Computed values

| compound | space group | system | functional | result |
|---|---|---|---|---|
| rock-salt zirconium monocarbide | No. 225 | - | DFT-LDA | DOS near EF (about ±0.4 eV) 0.161 states/eV per atom |
| LuSc3S4 | Pm-3m | - | r2SCAN meta-GGA | DOS near EF (about ±0.4 eV) 0.488 states/eV per atom; highest Gamma-point phonon wavenumber of the calculated cell 329.5 cm-1; energy of mixing ΔE_mix (reference states: ScS and LuS, both in space group Fm-3m) 2.831 meV/atom |
| trigonal SnP (tin monophosphide) | No. 164 | - | PBE+D3(BJ) | DOS near EF (about ±0.4 eV) 0.204 states/eV per atom |
| hexagonal Zr2InC | No. 194 | with -3% equibiaxial strain parallel to (0001) in the ordered crystal's frame | WC | DOS near EF (about ±0.4 eV) 0.398 states/eV per atom |